DFT results

Crystal, Symmetry, System, Method, Remark, Result, observed
CaPbSn2O6, Pmm2, on the lattice of CaPbZr2O6, DFT-PBEsol, -, average electron effective mass 0.25 mₑ, -
magnesium titanate, P4mm, -, DFT-HSE06, -, computed band gap 4.7 eV, MgTiO3 (R-3): band gap = 3.7 eV (298 K)
Co3MnNi, R3m, -, DFT-r2SCAN, -, N(E) within ~0.2 eV of EF 0.900 states/eV per atom; spin polarization P close to the Fermi level -56.36 %; largest atomic spin magnetic moment 2.838 Bohr magnetons, -
SSe3Zr2, C2, -, MACE-MPA-0 (machine-learned potential), -, enthalpy of formation -1.1 eV/atom, -
F5Mo2N5Sn2, Pm, [001]–[010] shear strain: +0.75%, DFT-PBEsol, "doubtful: the cells may differ in a second way, such as a distortion that only some of them made, so their differences needn't come from the stated change", E_strained − E_unstrained -20.12 meV atom⁻¹; shear stress component 0.087 GPa, -
gahnite (Al2O4Zn), -, -, DFT-PBE, -, enthalpy of formation -2.6 eV/atom, "formation enthalpy = -493.6 kcal/mol (gahnite, 298 K)"
TiMoSe4, -, sheet, DFT (LDA), doubtful: it includes the strain energy of another functional's geometry, enthalpy of formation -0.8 eV/atom, -
Mn2O8Pb3, C2, -, PBE+U, -, total magnetic moment per atom 0.3 Bohr magnetons per atom, -